DFT results

ilmenite-type TiZnO3, biaxially strained by +1.2% in the (0001) plane
functional: rigid-ion Morse (force field)
energy relative to the unstrained structure: 3.788 meV per atom
average in-plane stress (tensile positive): 4.798 GPa

ZnHgCd2Te4 (P3m1), +6.75% [0001]/[11-20] shear strain
functional: LDA
energy relative to the unstrained structure: 6.166 meV per atom
shear stress τ: 0.908 GPa

HgCu2GeS2Te2 (Fmm2), +1.6% (010) biaxial strain, out-of-plane dimension fixed
functional: PET-OMat-S (machine-learned potential)
energy relative to the unstrained structure: 4.482 meV per atom
average in-plane stress (tensile positive): 1.747 GPa

Pb2CdSnSe4 (R3m), +1.6% uniaxial strain along [0001]
functional: PBEsol
energy relative to the unstrained structure: 1.018 meV per atom
axial stress under uniaxial loading (tensile positive): 0.788 GPa

chalcopyrite ZnSiP2 (I-42d), -3% [110] uniaxial strain
functional: PET-OMat-S (machine-learned potential)
energy relative to the unstrained structure: 8.352 meV per atom
axial stress under uniaxial loading (tensile positive): -4.640 GPa

ZrMgN2 (I41/amd), -3% (001) biaxial strain, out-of-plane dimension fixed
functional: r2SCAN
energy relative to the unstrained structure: 39.92 meV per atom
average in-plane stress (tensile positive): -19.93 GPa

zinc-blende BeS (F-43m), +2% biaxial strain in the (111) plane, other dimensions held
functional: GAM
energy relative to the unstrained structure: 7.633 meV per atom
average in-plane stress (tensile positive): 4.214 GPa

L12 Pt3Mn (Pm-3m), +1.6% (110) biaxial strain, out-of-plane dimension fixed
functional: PET-OMat-S (machine-learned potential)
energy relative to the unstrained structure: 9.963 meV per atom
average in-plane stress (tensile positive): 6.447 GPa

MgBi2O6 (P42/mnm), +1% biaxial strain in the (001) plane, other dimensions held
functional: LDA
energy relative to the unstrained structure: 2.163 meV per atom
average in-plane stress (tensile positive): 2.659 GPa

wurtzite CdSe (P63mc), -1.5% biaxial strain in the (11-20) plane
functional: bond-order (force field)
energy relative to the unstrained structure: 3.197 meV per atom
average in-plane stress (tensile positive): -1.325 GPa

AlN, -3.6% (10-10) biaxial strain, out-of-plane dimension fixed
functional: PBEsol+D3(BJ)
energy relative to the unstrained structure: 44.04 meV per atom
average in-plane stress (tensile positive): -19.82 GPa

TaMg3N3 (Cmcm), +2% (100) biaxial strain, out-of-plane dimension fixed
functional: MACE-MPA-0 (machine-learned potential)
energy relative to the unstrained structure: 6.465 meV per atom
average in-plane stress (tensile positive): 3.708 GPa

In3Pd2 (P-3m1), biaxially strained by -0.8% in the (0001) plane
functional: HSE06
remark: doubtful: the k-mesh, or the interpolation on it, may be too coarse
energy relative to the unstrained structure: 1.403 meV per atom
average in-plane stress (tensile positive): -1.368 GPa

2H-AlP, biaxially strained by -0.8% in the (0001) plane
functional: GFN1-xTB (tight binding)
energy relative to the unstrained structure: 1.348 meV per atom
average in-plane stress (tensile positive): -1.286 GPa

NiMn2Cr (Fm-3m), biaxially strained by +1.2% in the (001) plane
functional: MEAM (force field)
energy relative to the unstrained structure: 0.734 meV per atom
average in-plane stress (tensile positive): 1.024 GPa

Zn5S2Se2Te (R3m), biaxially strained by +1.5% in the (10-10) plane
functional: SG4
energy relative to the unstrained structure: 3.200 meV per atom
average in-plane stress (tensile positive): 1.670 GPa